DFT results

Crystal; Space group; Theory; Remark; Bulk over shear modulus; Longitudinal sound speed [km/s]; Transverse sound speed [km/s]; Mean sound speed [km/s]; Debye temperature [K]; Minimum lattice thermal conductivity [W/(m K)]
orthorhombic La2 Mo2 O7; Pnnm, orthorhombic; r²SCAN+U; -; 2.02; 5.88; 3.21; 3.58; 449; 1.2
cubic Al12 Ga1 Y4; Im-3m, cubic; r2SCAN; metallic, and in good metals electrons carry most of the heat; 2.76; 5.39; 2.66; 2.99; 331; 0.82
tetragonal Au4 Mg2 Sr1; I4/mmm, tetragonal; r2SCAN; metallic, and in good metals electrons carry most of the heat; 2.73; 3.32; 1.65; 1.85; 201; 0.49
hexagonal ordered Zr2Sn0.5Ge0.5C; P-6m2, hexagonal; r2SCAN; metallic, and in good metals electrons carry most of the heat; 1.58; 6.21; 3.64; 4.04; 465; 1.1